With HSE06, we obtain for the (100) face of SrZn$_3$ [C2/m] (6.1 Å thick layer) a vacuum work function of 2.61 eV.

Calculations on the (010) face of Zr$_2$IrP [P2$_1$/m] (7.6 Å thick layer) with rev-vdW-DF2 yield a vacuum work function of 4.02 eV.

Calculations on the (110) surface of MgZr2Ti [P4/mmm] (6.4 Å film) with r²SCAN yield a vacuum work function of 3.67 eV.

Calculations on a nanosheet of NbMo$_3$S$_4$Se$_4$ [Cm] (2L) with r²SCAN yield a vacuum work function of 5.76 eV.

Calculations on the (100) surface of V8AlGe2 [C2/m] (10.8 Å film) with HISS yield a vacuum work function of 4.07 eV.

Calculations on the (110) face of TiVO$_4$ [C222$_1$] (9.2 Å thick layer) with PBEsol yield a vacuum work function of 5.14 eV.

With WC, we obtain for the (100) face of Sc$_2$SbS [Pnma] (9.9 Å thick layer) a vacuum work function of 3.80 eV.

With HSE12s, we obtain for a (001)-cut slab of Fe$_2$Pd$_8$Au (ca. 12 Å thick, in the ordered crystal's own setting, outermost Pd sites occupied by Pt) (remark: doubtful: the cells may be in different spin or electronic states, so their differences needn't come from the stated change) a vacuum work function of 4.70 eV.

With PBEsol, we obtain for the (001) face of NiSeS [P2$_1$3] (14.2 Å thick layer) a vacuum work function of 4.93 eV.

With r²SCAN, we obtain for the (101) surface of Pd4AuCu [P4/mmm] (10.7 Å film) a vacuum work function of 4.84 eV.

With PBEsol, we obtain for the (11-20) surface of BaCaZn2Ge2 [P-3m1] (4.3 Å film) (remark: doubtful) a vacuum work function of 2.96 eV.

With LDA, we obtain for the (100) face of CsCo$_2$P$_2$ [I4/mmm] (5.5 Å thick layer) a vacuum work function of 3.45 eV.